crystal, symmetry, system, method, remark, formation enthalpy [eV atom⁻¹]
Pt2S2SeTe, P3m1, "2D form, 1 layer", DFT-LDA, doubtful: it includes the strain energy of another functional's geometry, -0.35
Al3GaN4, P6_3mc, -, DFT (PBEsol), doubtful: it includes the strain energy of another functional's geometry, -1.42
Mg2CdZnO4, C2/m, -, DFT (PBE), doubtful: it includes the strain energy of another functional's geometry, -1.86
GeSb2SeTe3, R3m, "2D form, 1 layer", rVV10, -, -0.06